DFT results

Compound, Symmetry, System, Method, Remark, EA [eV]
RbSm(CO3)2, "C2/c, No. 15", "(001)-oriented surface, O-terminated, with O and O beneath, from the bulk band edges", r2SCAN, 4f levels left out, 1.84
Sr2Ti2As2OF2, "I4/mmm, No. 139", "(103)-oriented surface, As-terminated, with F beneath, from the bulk band edges", r2SCAN, -, 3.49